Q: What does PBE+D3(BJ) give for TaHfSe4 (P-6m2)?
A: The volume per atom is 22.2 A^3/atom.

Task: estimate the SevenNet-0 (machine-learned potential) result for Al5CuNi3Co (P4mm) (remark: without LO-TO splitting).
Answer: highest optical phonon frequency at Γ 326 cm^-1

Task: estimate the DFT (PBEsol) result for CuNiCo (Imm2).
Answer: volume per atom 10.7 A^3/atom

Q: What does SevenNet-0 (machine-learned potential) give for SnTi2CdO6 (R3)?
A: The softest optical mode frequency at q = 0 (negative if unstable) is 82.89 cm^-1.

Task: estimate the MACE-MPA-0 (machine-learned potential) result for TaScMg2 (Pmm2) (under biaxial strain of -1% in the (001) plane).
Answer: volume per atom 20.4 A^3/atom

Task: estimate the DFT (PBE) result for ordered Ta0.5Nb0.5Bi (Imm2) (remark: without LO-TO splitting).
Answer: highest optical phonon frequency at Γ 203 cm^-1

Q: What does PET-MAD-S 1.6 (machine-learned potential) give for ordered Sc0.5In0.5N (C2/m)?
A: The bulk modulus B is 193 GPa.

Q: What does rVV10 give for PbMnCl6 (Pmma)?
A: The volume per atom is 26.7 A^3/atom.

Task: estimate the PBE+U result for a sheet of FeGaO2I2 (remark: doubtful).
Answer: electron affinity (EA) 4.38 eV

Task: estimate the WC result for NiIr2Si6 (I4/mmm).
Answer: density of states within about 0.2 eV of the Fermi energy 0.274 states/eV per atom

Q: What does DFT (PBEsol) give for wurtzite cadmium monoxide?
A: The VRH shear modulus G is 16.27 GPa, the VRH Young's modulus is 46.35 GPa, the C11 is 137.1 GPa, the C12 is 105.1 GPa, the C13 is 90.71 GPa and the C33 is 103.7 GPa.

Q: What does DFT (PBE) give for In4Au (Ccce) (remark: doubtful: it includes the strain energy of another functional's geometry)?
A: The formation energy is -0.10 eV/atom.

Q: What does TPSS give for Os2ThSi2 (I4/mmm) ([001] axis strained uniaxially by -1.5%)?
A: The density of states within about 0.2 eV of the Fermi energy is 0.472 states/eV per atom.

Task: estimate the PET-OMAD-S (machine-learned potential) result for TiMoC2 (P4/mmm).
Answer: formation energy -0.49 eV/atom

Q: What does HSE06@PBE give for a two-dimensional crystal of ordered Bi2S1.5Te1.5?
A: The theoretical bandgap is 0.84 eV.

Q: What does PBE+U give for V4Co7CuO16 (Pmm2)?
A: The formation energy is -1.76 eV/atom.